Zr<sub>2</sub>HfLi<sub>3</sub>Se<sub>6</sub> [P-31m] / PET-OMAD-S (machine-learned potential) / shear modulus (Hill average) 35.74 GPa / Young's modulus (Hill average) 87.47 GPa / highest zone-centre vibration of the computed cell 322.2 cm⁻¹ / energy of mixing from LiZrSe2 and LiHfSe2 in the P-3m1 structure -1.119 meV/atom / Poisson's ratio (Hill average) 0.224 / longitudinal speed of sound in a polycrystal 4.044 km/s
Pd6FeCoAg4 [I4/mmm] / EAM (force field) (remark: not the ground state) / shear modulus (Hill average) 43.82 GPa / Young's modulus (Hill average) 119.9 GPa / highest zone-centre vibration of the computed cell 242.6 cm⁻¹ / energy of mixing from Pd3FeAg2 and Pd3CoAg2 in the P4/mmm structure -1.630 meV/atom / Poisson's ratio (Hill average) 0.368 / longitudinal speed of sound in a polycrystal 4.374 km/s
KLaSeTe [R3m] / PET-OMAD-S (machine-learned potential) / shear modulus (Hill average) 12.37 GPa / Young's modulus (Hill average) 32.45 GPa / elastic constant C11 46.33 GPa / elastic constant C12 20.78 GPa / elastic constant C13 20.68 GPa / elastic constant C33 41.30 GPa
TlKS [P2<sub>1</sub>/m] / PET-OMat-S+D3(BJ) (machine-learned potential) / shear modulus (Hill average) 9.49 GPa / Young's modulus (Hill average) 24.41 GPa / Poisson's ratio (Hill average) 0.285 / longitudinal speed of sound in a polycrystal 2.532 km/s / transverse speed of sound in a polycrystal 1.387 km/s / elastic Debye temperature 146.7 K
HgCdSSe [R3m] / Stillinger-Weber (force field) / shear modulus (Hill average) 27.94 GPa / Young's modulus (Hill average) 72.37 GPa / elastic constant C11 99.14 GPa / elastic constant C12 39.69 GPa / elastic constant C13 37.31 GPa / elastic constant C33 103.3 GPa
Cu<sub>2</sub>ScNaCl<sub>6</sub> [R-3] / HSEsol+SOC / shear modulus (Hill average) 10.18 GPa / Young's modulus (Hill average) 26.93 GPa / highest zone-centre vibration of the computed cell 316.5 cm⁻¹ / Poisson's ratio (Hill average) 0.323 / longitudinal speed of sound in a polycrystal 3.597 km/s / transverse speed of sound in a polycrystal 1.839 km/s
AlW<sub>2</sub>MoN<sub>4</sub> [P3m1] / PET-OMat-S (machine-learned potential) / shear modulus (Hill average) 60.97 GPa / Young's modulus (Hill average) 169.4 GPa / elastic constant C11 319.9 GPa / elastic constant C12 202.6 GPa / elastic constant C13 204.2 GPa / elastic constant C33 484.1 GPa
Sn<sub>4</sub>NiPd [P4/mmm] / MACE-MPA-0 (machine-learned potential) / shear modulus (Hill average) 21.44 GPa / Young's modulus (Hill average) 58.82 GPa / elastic constant C11 102.6 GPa / elastic constant C12 74.82 GPa / elastic constant C13 51.04 GPa / elastic constant C33 126.7 GPa
CuKS [Pnma] / PBEsol / shear modulus (Hill average) 5.23 GPa / Young's modulus (Hill average) 14.37 GPa / Poisson's ratio (Hill average) 0.374 / longitudinal speed of sound in a polycrystal 3.160 km/s / transverse speed of sound in a polycrystal 1.419 km/s
CaSrS<sub>2</sub>O<sub>8</sub> [P-3m1] / MACE-MPA-0 (machine-learned potential) / shear modulus (Hill average) 21.82 GPa / Young's modulus (Hill average) 56.99 GPa / elastic constant C11 92.31 GPa / elastic constant C12 45.65 GPa / elastic constant C13 27.15 GPa / elastic constant C33 67.21 GPa
ordered MgSe<sub>0.5</sub>Te<sub>0.5</sub> [P4/mmm] / PBEsol / shear modulus (Hill average) 37.42 GPa / Young's modulus (Hill average) 91.87 GPa / elastic constant C11 106.0 GPa / elastic constant C12 33.72 GPa / elastic constant C13 28.27 GPa
Ba<sub>4</sub>Si<sub>3</sub>GeO<sub>12</sub> [P1] / MACE-MPA-0 (machine-learned potential) / shear modulus (Hill average) 27.70 GPa / Young's modulus (Hill average) 70.59 GPa / highest zone-centre vibration of the computed cell 972.1 cm⁻¹ / energy of mixing from BaSiO3 and BaGeO3 in the P212121 structure 1.869 meV/atom / Poisson's ratio (Hill average) 0.274 / longitudinal speed of sound in a polycrystal 4.514 km/s
IrFe<sub>3</sub>Sc<sub>2</sub> [R-3m] / r2SCAN (remark: doubtful) / shear modulus (Hill average) 78.85 GPa / Young's modulus (Hill average) 200.0 GPa / elastic constant C11 238.2 GPa / elastic constant C12 89.44 GPa / elastic constant C13 89.59 GPa / elastic constant C33 282.6 GPa
PtIrNiNb [Pmmm] / PET-OMat-S (machine-learned potential) / shear modulus (Hill average) 114.1 GPa / Young's modulus (Hill average) 297.3 GPa / Poisson's ratio (Hill average) 0.303 / longitudinal speed of sound in a polycrystal 5.137 km/s / transverse speed of sound in a polycrystal 2.732 km/s / elastic Debye temperature 371.6 K
NbTaBi<sub>2</sub>O<sub>8</sub> [C2] / SevenNet-0 (machine-learned potential) / shear modulus (Hill average) 39.73 GPa / Young's modulus (Hill average) 107.5 GPa / highest zone-centre vibration of the computed cell 730.8 cm⁻¹ / energy of mixing from BiNbO4 and BiTaO4 in the C2/c structure 1.559 meV/atom / Poisson's ratio (Hill average) 0.353 / longitudinal speed of sound in a polycrystal 4.582 km/s
CdGaAsS [R3m] / PET-OMAD-S (machine-learned potential) / shear modulus (Hill average) 26.08 GPa / Young's modulus (Hill average) 68.44 GPa / elastic constant C11 99.01 GPa / elastic constant C12 41.22 GPa / elastic constant C13 37.44 GPa / elastic constant C33 117.5 GPa
Ti2WMoC4 [P2/m] / PET-MAD-S 1.6 (machine-learned potential) / shear modulus (Hill average) 150.4 GPa / Young's modulus (Hill average) 378.6 GPa / Poisson's ratio (Hill average) 0.259 / longitudinal speed of sound in a polycrystal 7.327 km/s / transverse speed of sound in a polycrystal 4.179 km/s / elastic Debye temperature 637.4 K
TaNbGaB [Cm] / PET-OMat-S (machine-learned potential) / shear modulus (Hill average) 92.14 GPa / Young's modulus (Hill average) 231.7 GPa / highest zone-centre vibration of the computed cell 681.0 cm⁻¹ / energy of mixing from Ta2GaB and Nb2GaB in the R3m structure -0.142 meV/atom / Poisson's ratio (Hill average) 0.257 / longitudinal speed of sound in a polycrystal 5.417 km/s
Al<sub>4</sub>PAs<sub>2</sub>Sb [I-42m] / PET-OMat-S (machine-learned potential) / shear modulus (Hill average) 37.29 GPa / Young's modulus (Hill average) 93.93 GPa / elastic constant C11 99.30 GPa / elastic constant C12 47.12 GPa / elastic constant C13 48.59 GPa / elastic constant C33 98.06 GPa
In3AlAs3Sb [Pm] / SOGGA / shear modulus (Hill average) 25.85 GPa / Young's modulus (Hill average) 67.26 GPa / Poisson's ratio (Hill average) 0.301 / Vickers hardness (empirical estimate) 3.903 GPa / longitudinal speed of sound in a polycrystal 4.135 km/s / transverse speed of sound in a polycrystal 2.206 km/s
Hg<sub>2</sub>MgSe<sub>3</sub> [P6<sub>3</sub>mc] / PET-MAD-S 1.6 (machine-learned potential) / shear modulus (Hill average) 15.44 GPa / Young's modulus (Hill average) 41.72 GPa / elastic constant C11 68.04 GPa / elastic constant C12 39.55 GPa / elastic constant C13 32.15 GPa / elastic constant C33 77.80 GPa
In<sub>4</sub>BSb<sub>5</sub> [Imm2] / PET-OMAD-S (machine-learned potential) / shear modulus (Hill average) 21.27 GPa / Young's modulus (Hill average) 55.49 GPa / Poisson's ratio (Hill average) 0.304 / Vickers hardness (empirical estimate) 3.212 GPa / longitudinal speed of sound in a polycrystal 3.586 km/s / transverse speed of sound in a polycrystal 1.903 km/s
TaCr<sub>5</sub> [P6/mmm] / PET-OMat-S (machine-learned potential) / shear modulus (Hill average) 54.35 GPa / Young's modulus (Hill average) 150.4 GPa / Poisson's ratio (Hill average) 0.384 / longitudinal speed of sound in a polycrystal 5.603 km/s / transverse speed of sound in a polycrystal 2.435 km/s / elastic Debye temperature 345.5 K
Al<sub>2</sub>ZnNi<sub>3</sub> [P4/mmm] / MACE-MPA-0 (machine-learned potential) / shear modulus (Hill average) 56.71 GPa / Young's modulus (Hill average) 151.7 GPa / elastic constant C11 183.7 GPa / elastic constant C12 141.8 GPa / elastic constant C13 142.3 GPa / elastic constant C33 179.3 GPa
Mn<sub>3</sub>Ta<sub>2</sub>Si [R-3m] / HSE06 (remark: doubtful) / shear modulus (Hill average) 111.5 GPa / Young's modulus (Hill average) 265.2 GPa / elastic constant C11 279.9 GPa / elastic constant C12 56.93 GPa / elastic constant C13 72.60 GPa / elastic constant C33 323.3 GPa
Ga<sub>3</sub>NiPt<sub>2</sub>Zr<sub>3</sub> [P-62m] / PET-OMat-S (machine-learned potential) / shear modulus (Hill average) 67.10 GPa / Young's modulus (Hill average) 174.5 GPa / elastic constant C11 233.7 GPa / elastic constant C12 91.28 GPa / elastic constant C13 120.3 GPa / elastic constant C33 181.5 GPa
Ir<sub>3</sub>Ni<sub>5</sub>Ta<sub>4</sub> [C2/m] / MACE-MPA-0 (machine-learned potential) / shear modulus (Hill average) 105.3 GPa / Young's modulus (Hill average) 277.6 GPa / highest zone-centre vibration of the computed cell 220.8 cm⁻¹ / energy of mixing from TaIr2 and TaNi2 in the Cmmm structure 7.800 meV/atom / Poisson's ratio (Hill average) 0.318 / longitudinal speed of sound in a polycrystal 5.018 km/s
Sn<sub>4</sub>NiCo<sub>2</sub> [R-3m] / MACE-MPA-0 (machine-learned potential) / shear modulus (Hill average) 39.69 GPa / Young's modulus (Hill average) 105.2 GPa / elastic constant C11 148.5 GPa / elastic constant C12 82.60 GPa / elastic constant C13 79.23 GPa / elastic constant C33 125.1 GPa
AgCu2AsTe4 [I-42m] / PET-OMAD-S (machine-learned potential) / shear modulus (Hill average) 15.15 GPa / Young's modulus (Hill average) 41.52 GPa / elastic constant C11 66.91 GPa / elastic constant C12 49.53 GPa / elastic constant C13 46.05 GPa / elastic constant C33 62.96 GPa
Cu<sub>5</sub>Co [Cmmm] / PET-OMat-S (machine-learned potential) / shear modulus (Hill average) 53.76 GPa / Young's modulus (Hill average) 143.9 GPa / Poisson's ratio (Hill average) 0.339 / longitudinal speed of sound in a polycrystal 4.961 km/s / transverse speed of sound in a polycrystal 2.451 km/s / elastic Debye temperature 361.4 K
VRuHfSi<sub>2</sub> [I-4m2] / HISS (remark: doubtful) / shear modulus (Hill average) 88.37 GPa / Young's modulus (Hill average) 229.9 GPa / elastic constant C11 266.4 GPa / elastic constant C12 165.4 GPa / elastic constant C13 135.2 GPa / elastic constant C33 328.6 GPa
Cd<sub>4</sub>BeS<sub>2</sub>Te<sub>3</sub> [R3m] / PET-MAD-S 1.6 (machine-learned potential) / shear modulus (Hill average) 16.64 GPa / Young's modulus (Hill average) 44.65 GPa / elastic constant C11 70.27 GPa / elastic constant C12 32.94 GPa / elastic constant C13 32.29 GPa / elastic constant C33 89.98 GPa